* Nb4Rh5Ir (P-1, #2): r2SCAN Nb 4d contribution to N(E_F) in states per eV per Nb atom 0.84, Rh 4d contribution to N(E_F) in states per eV per Rh atom 0.49, Ir 5d contribution to N(E_F) in states per eV per Ir atom 0.37